Calculated properties

compound, symmetry, system, method, remark, magnetic moment per atom [Bohr magnetons per atom]
PuO, R-3m, +1.6% uniaxial strain along [1-100], hybrid DFT (HSE06), "doubtful: the cells may be in different spin or electronic states, so their differences needn't come from the stated change", 0.01
Ce1 Mg1 Zn1, "P6_3/mmc, no. 194", -, PBEsol+SOC, -, 0.26
Bi1 F9 V2, "P321, no. 150", -, optB88-vdW, -, 0.33
Ge1 O6 Sr2 V1, "Fm-3m, no. 225", -, DFT (r2SCAN), -, 0.10
S1 Se7 Sn3 V1, "P3m1, no. 156", -, r²SCAN+D3(BJ), -, 0.08
Ca1 I4 V1, "P2/m, no. 10", -, DSH, -, 0.50
KMnBiCl6, P312, spins ferromagnetic, DFT (LDA), doubtful: it relaxed to a cell whose proportions differ from the given one's by over 8%, 0.56
Cr8 Ga1 In1, "P4/m, no. 83", +4.5% shear strain between [110] and [001], MS-B86bl, -, 0.00
Ca1 Fe1 S6 Sc2, "R-3, no. 148", -, DFT-PBEsol, -, 0.19
Hf1 S3 Se1 V1, "Pm, no. 6", -, hybrid DFT (HSE06), -, 0.17
Co3 Fe3 Ni1, "I4mm, no. 107", "+2.4% biaxial strain in the (110) plane, other dimensions held", DFT (r2SCAN), -, 2.10
Co2 Ni2 Pd1 Pt5, "P2/m, no. 10", -, DFT (LDA), -, 0.68
Mn1 Mo7, "P4/mmm, no. 123", +0.8% biaxial strain in the (100) plane, DFT-PBEsol, -, 0.18
Co2 Pb3, "P-3m1, no. 164", -, PBEsol+SOC, -, 0.26
Cr3 Mn1 Se8, "R-3m, no. 166", -4.5% biaxial strain in the (0001) plane, DFT (LDA), -, 0.72
O8 Ti1 V1 W2, "Cmmm, no. 65", -, DFT (r2SCAN), not the ground state, 0.24